Calculated properties

With rev-vdW-DF2, we obtain for Nb_Pd in Pd(100) (site depth 3.9 Å) a Nb height above the topmost atoms of the clean surface of -3.86 Å, a distance of Nb from the ideal lattice position of 0.02 Å, a d_min(Nb–Pd) of 2.73 Å, a partial charge on Nb from Bader analysis of 1.48 e and a Δr_max (host atoms) of 0.04 Å.